DFT results

| Formula | Symmetry | Case | Functional | Remark | Result |
|---|---|---|---|---|---|
| Ag2HgSnSe4 | Pmn21 | holes | r²SCAN with spin–orbit coupling | The undoped crystal's own electrons and holes change the coefficient by 10 μV/K or more up to 10¹⁹ per cm³ at 300 K, up to 10²⁰ at 600 K and up to 10²⁰ at 900 K, and the second set's often at heavier doping and lower temperature too. Those values, of which some even have their sign reversed, hang on the gap, and on giving electrons and holes the same relaxation time. r2SCAN usually makes a gap too narrow. HSE06 gives these bands a gap of 0.41 eV | Seebeck coefficient at 900 K (doping 1e+18 per cm³) -56 μV/K; Seebeck coefficient at 900 K (doping 1e+19 per cm³) -26 μV/K; Seebeck coefficient at 900 K (doping 1e+20 per cm³) 163 μV/K; Seebeck coefficient at 900 K (doping 1e+21 per cm³) 127 μV/K |
| Na2PdP2O7 | C2/c | electrons | HSE06 with spin–orbit coupling | The electrons are so heavy that they may hop rather than move in bands, which the calculation assumes | Seebeck coefficient at 900 K (doping 1e+18 per cm³) -774 μV/K; Seebeck coefficient at 900 K (doping 1e+19 per cm³) -576 μV/K; Seebeck coefficient at 900 K (doping 1e+20 per cm³) -377 μV/K; Seebeck coefficient at 900 K (doping 1e+21 per cm³) -172 μV/K |
| SnBeAsP | Cc, monoclinic | positive charge carriers (holes) | HSE06 with spin–orbit coupling | - | Seebeck coefficient at 900 K (doping 1e+18 per cm³) 596 μV/K; Seebeck coefficient at 900 K (doping 1e+19 per cm³) 401 μV/K; Seebeck coefficient at 900 K (doping 1e+20 per cm³) 225 μV/K; Seebeck coefficient at 900 K (doping 1e+21 per cm³) 98 μV/K |
| iridium(III) fluoride | R-3c, rhombohedral | positive charge carriers (holes) | HSE06 with spin–orbit coupling | - | Seebeck coefficient at 900 K (doping 1e+18 per cm³) 839 μV/K; Seebeck coefficient at 900 K (doping 1e+19 per cm³) 641 μV/K; Seebeck coefficient at 900 K (doping 1e+20 per cm³) 443 μV/K; Seebeck coefficient at 900 K (doping 1e+21 per cm³) 246 μV/K |
| C<sub>12</sub>H<sub>2</sub>AgBr<sub>2</sub>N<sub>4</sub> | P-1, triclinic | conduction electrons | r²SCAN with spin–orbit coupling | The undoped crystal's own electrons and holes change the coefficient by 10 μV/K or more up to 10¹⁸ per cm³ at 300 K, up to 10²⁰ at 600 K and up to 10²⁰ at 900 K, and the second set's often at heavier doping and lower temperature too. Those values, of which some even have their sign reversed, hang on the gap, and on giving electrons and holes the same relaxation time. r2SCAN usually makes a gap too narrow. HSE06 gives these bands a gap of 0.55 eV | Seebeck coefficient at 900 K (doping 1e+18 per cm³) 62 μV/K; Seebeck coefficient at 900 K (doping 1e+19 per cm³) 54 μV/K; Seebeck coefficient at 900 K (doping 1e+20 per cm³) -30 μV/K; Seebeck coefficient at 900 K (doping 1e+21 per cm³) -62 μV/K |
| B1 aluminium nitride | - | conduction electrons | r²SCAN with spin–orbit coupling | - | Seebeck coefficient at 900 K (doping 1e+18 per cm³) -632 μV/K; Seebeck coefficient at 900 K (doping 1e+19 per cm³) -434 μV/K; Seebeck coefficient at 900 K (doping 1e+20 per cm³) -244 μV/K; Seebeck coefficient at 900 K (doping 1e+21 per cm³) -102 μV/K |
| AgPSe<sub>3</sub>F<sub>6</sub> | C2/m, monoclinic | positive charge carriers (holes) | r²SCAN with spin–orbit coupling | - | Seebeck coefficient at 900 K (doping 1e+18 per cm³) 797 μV/K; Seebeck coefficient at 900 K (doping 1e+19 per cm³) 599 μV/K; Seebeck coefficient at 900 K (doping 1e+20 per cm³) 401 μV/K; Seebeck coefficient at 900 K (doping 1e+21 per cm³) 206 μV/K |
| Sn<sub>2</sub>K<sub>2</sub>O<sub>3</sub> | I2<sub>1</sub>3, cubic | positive charge carriers (holes) | r²SCAN with spin–orbit coupling | - | Seebeck coefficient at 900 K (doping 1e+18 per cm³) 473 μV/K; Seebeck coefficient at 900 K (doping 1e+19 per cm³) 279 μV/K; Seebeck coefficient at 900 K (doping 1e+20 per cm³) 117 μV/K |